Hf₂PtSe₃Te₃ in Cm (+1.6% [100] uniaxial strain) was studied in rev-vdW-DF2, where its theoretical minimum direct band gap equals 0.383 eV. Ge₃Si in C2/m was studied in r²SCAN, where its a-axis lattice constant equals 25.98 Å, its lattice constant b equals 3.971 Å, its c lattice constant equals 6.863 Å, its theoretical density equals 4.634 g/cc, its average nearest-neighbor distance equals 2.409 Å and its β (conventional cell) equals 95.00 °.